Formula & Theory & Result & measured \\
\hline
hexagonal ZnO(101̄0)/SiC(110) [F4̄3m], coincidence cell 3 & r2SCAN+rVV10 with HSE06 band edges & valence offset (film less substrate) -1.71 eV; conduction offset (film less substrate) -1.41 eV & the interface of SiC with ZnO (wurtzite): valence band offset 1.38 eV (in size, film, on 6H-SiC, type-II, XPS), conduction band offset 1.01 eV (in size, film, on 6H-SiC, type-II, XPS) \\
rhombohedral Ca₂PI(101̄4)/cubic Ge(100) & r2SCAN+rVV10 & work of separation 0.967 J/m²; shortest distance across 2.43 Å; interface dipole -1.34 eV & - \\